Computed values

r²SCAN+U gives Co10Ge3O16 [R-3m] an E_f of -1.50 eV atom⁻¹. r2SCAN meta-GGA predicts that Ba2Sr(AsO4)2 [R-3m, no. 166] has an E_f of -2.51 eV atom⁻¹. r2SCAN meta-GGA gives Ni3Si [Pm-3m] an E_f of -0.44 eV atom⁻¹. Experimentally, Ni3Si (Pm-3m) has a formation enthalpy of -149 kJ/mol (298 K). r2SCAN meta-GGA gives ScRe2 [P6_3/mmc, no. 194] an E_f of -0.38 eV atom⁻¹.